Computed values

| compound | case | method | remark | result |
|---|---|---|---|---|
| HCl adspecies on the Si termination of Mo5Si3(110) | - | RPBE//rev-vdW-DF2 | the same calculation in rev-vdW-DF2 missed its lab check | surface binding energy of the adsorbate, Eb (negative if bound) 0.02 eV |
| Al(acac)3 on the hydroxylated α-Al2O3(0001) surface with 15.3 bridging OH per square nanometre | undissociated, 0.73 molecules/nm² | rev-vdW-DF2//r2SCAN+rVV10 | not checked against measurements | adsorption energy, negative when adsorption is favourable -0.83 eV |
| MoF6 adsorbed on fluorinated rutile TiO2(110), with 5.2 terminal F and 5.2 bridging F per nm² | coverage 0.87 per nm², intact | rev-vdW-DF2//r2SCAN+rVV10 | not checked against measurements; depends on the slab's thickness; the surface is metastable, as it has a lower form | adsorption energy, negative when adsorption is favourable -0.20 eV |
| pyrrole adsorbed on dried amorphous SiO2, with strained, exposed Si and 1.4 free OH per nm² | undissociated, 0.69 molecules/nm² | r2SCAN+rVV10 | this method missed its lab check; one small patch, and a learned potential made the glass; the surface is metastable, as it has a lower form | adsorption energy, negative when adsorption is favourable -0.89 eV |